DFT results

HfAl (Cmcm), N at a vacancy of Al near Al on Hf's site by RPBE (remark: not checked against measurements) → formation energy relative to that of interstitial N next to a vacancy of Hf -0.39 eV